{"formula": "trigonal SrPb₂Te₃(112̄0)", "sg": "#164", "case": "11.5 Å film", "xc": "DFT-HSE06", "E_vac − E_VBM [eV]": 4.68}
{"formula": "tetragonal BaMgAsF(100)", "sg": "#129", "case": "13.1 Å film", "xc": "DFT (LDA)", "E_vac − E_VBM [eV]": 3.98}
{"formula": "laurionite-type SrHOI(010)", "case": "6.3 Å film", "xc": "DFT-HSE06", "E_vac − E_VBM [eV]": 5.92}
{"formula": "rhombohedral Na₃LaCl₆(112̄0)", "sg": "#148", "case": "10.5 Å film", "xc": "HSE12s", "E_vac − E_VBM [eV]": 7.92}
{"formula": "Ba2AuP", "case": "(110) film, about 8 Å thick (on the ordered crystal's own axes), with Sb for the outermost P", "xc": "DFT-HSE06", "E_vac − E_VBM [eV]": 3.17}
{"formula": "CuC4N2H4Cl2", "sg": "C2/m", "case": "sheet, 1 layer", "xc": "HISS", "E_vac − E_VBM [eV]": 7.40}
{"formula": "tetragonal Mg₂CuInS₄(100)", "sg": "#121", "case": "8.4 Å film", "xc": "DFT-r2SCAN", "E_vac − E_VBM [eV]": 5.18}
{"formula": "ScBiS₂", "case": "(010) thin film, about 7 Å thick ({11-20} on the underlying hexagonal axes)", "xc": "DFT-r2SCAN", "E_vac − E_VBM [eV]": 4.12}
{"formula": "monoclinic BaI₂O₆(110)", "sg": "#15", "case": "12.3 Å film", "xc": "DFT-r2SCAN", "E_vac − E_VBM [eV]": 6.67}
{"formula": "LaOAt", "case": "neutral vacant At site in a sheet, 24-atom cell", "xc": "DFT-r2SCAN", "remark": "doubtful", "E_vac − E_VBM [eV]": 3.47}
{"formula": "Hf3PtSe8", "sg": "C2/m", "case": "sheet, 1 layer", "xc": "HSE06+D3", "E_vac − E_VBM [eV]": 5.80}
{"formula": "trigonal SrMg₂As₂(101̄1)", "sg": "#164", "case": "13.5 Å film", "xc": "rSCAN", "E_vac − E_VBM [eV]": 4.05}